DFT results

DFT-LDA gives the (001) surface of TiV2Si6 (C222) (6.4 Å film) a DOS near EF (about ±0.2 eV) of 0.840 states/eV per atom, a spin polarization ratio near the Fermi energy of -3.88 % and a largest atomic spin magnetic moment of 0.756 μB.
SG4 gives indium bismuth sulfide (InBiS₂) (P2₁/m, monoclinic) a DOS near EF (about ±0.2 eV) of 0.154 states/eV per atom.
MS-B86bl predicts that a (112̄0)-oriented surface of titanium chromium carbide (TiCrC) (R3m, rhombohedral) (8.9 Å film) has a DOS near EF (about ±0.2 eV) of 0.643 states/eV per atom.
GGA-PBEsol predicts that a 2D sheet of cobalt platinum selenide (CoPt₃Se₈) (R3̄m, rhombohedral) (1 layer) has a DOS near EF (about ±0.2 eV) of 0.791 states/eV per atom.
GGA-PBEsol gives a (100)-oriented surface of niobium palladium silicide (Nb₂PdSi₂) (P4/mbm, tetragonal) (12.8 Å film) a DOS near EF (about ±0.2 eV) of 0.746 states/eV per atom.
HISS predicts that a (010)-oriented surface of vanadium boride (V₃B₄) (Immm, orthorhombic) (4.5 Å film) has a DOS near EF (about ±0.2 eV) of 0.277 states/eV per atom.
HSE gives the (10-10) surface of Sc3Zn4Si2 (P-62m) (11.1 Å film) a DOS near EF (about ±0.2 eV) of 0.268 states/eV per atom.
r²SCAN+D3(BJ) predicts that a (110)-oriented surface of PdCu₄Zn₅ intermetallic (P4/mmm, tetragonal) (4.2 Å film) (remark: doubtful) has a DOS near EF (about ±0.2 eV) of 0.369 states/eV per atom.
HSE predicts that a (112̄0)-oriented surface of LaPdGaAl intermetallic (R3m, rhombohedral) (4.2 Å film) has a DOS near EF (about ±0.2 eV) of 1.000 states/eV per atom.
r²SCAN+SOC predicts that molybdenum carbide (Mo₄C₃) (R3m, rhombohedral) has a DOS near EF (about ±0.2 eV) of 0.509 states/eV per atom.
HSE gives a (001)-oriented surface of Fe₂Sn₁₃ intermetallic (P1̄, triclinic) (15.7 Å film) a DOS near EF (about ±0.2 eV) of 0.372 states/eV per atom.
r²SCAN gives a (112̄0)-oriented surface of Co₅Cu intermetallic (P6̄m2, hexagonal) (4.9 Å film) a DOS near EF (about ±0.2 eV) of 0.856 states/eV per atom, a spin polarization ratio near the Fermi energy of -66.22 % and a largest atomic spin magnetic moment of 2.099 μB.